We ran B2GP-PLYP-D3(BJ)//ωB97X-D3(BJ) on the gas-phase dissociative electron attachment e⁻ + SiH2(OtBu) → SiH2⁻ + OtBu (remark: not checked against measurements) and found that its thermochemical threshold Eth(0 K) is 2.86 eV.